CdZn₂SeTe₂ in Cm by r2SCAN → a-axis length 14.33 Å, lattice constant b 4.303 Å, lattice constant c 6.112 Å, ρ 5.606 g/cc, mean nearest-neighbour distance 2.563 Å, conventional unit cell angle β 114.8 °
Ga₃N₂As in Imm2 by SevenNet-0 (machine-learned potential) → volume per atom 15.3 Å³/atom
KEuPt₂As₂ in P3̄m1 by PBEsol → largest local spin magnetic moment μ_spin 6.399 μ_B
Bi₂Sr₂MgCu₂O₈ in I4/mmm by LDA → volume per atom 13.1 Å³/atom